At the r²SCAN level, the Ca-Au-Zn-Sn compound Ca2Au4ZnSn3 (P-4m2) shows a formation energy from the elements of -0.51 eV/atom.